Calculated properties

## 4H-SiC (P63mc), As on Si's site next to Sc on Si's site, 4H polytype, charge +1, spin 1/2, on the hexagonal site of Si and the quasi-cubic site of Si, about Cs symmetry, nucleus: C with 3 Si at 1.86 to 1.88 Å and 1 Sc at 2.16 Å, with the most spin
DFT-HSE06 results
A_iso(¹³C): 63.0 MHz
dipolar ¹³C hyperfine coupling constant T (A∥ = a_iso + 2T): 54.7 MHz
local spin population from Voronoi analysis: 0.578 electrons
s-projected spin magnetization within the atom's PAW sphere: 0.019 electrons
p-orbital spin population in the atom's PAW sphere: 0.309 electrons

## diamond (C), Sn–Be complex (Sn_C–Be_C), charge +1, spin 1/2, about Cs symmetry, nucleus: C with 4 C at 1.50 to 1.55 Å, 1.5 Å from the atom with the most spin, mean of 2 alike
DFT-HSE06 results
A_iso(¹³C): -7.57 MHz
dipolar ¹³C hyperfine coupling constant T (A∥ = a_iso + 2T): 1.25 MHz
local spin population from Voronoi analysis: 0.003 electrons
s-projected spin magnetization within the atom's PAW sphere: -0.001 electrons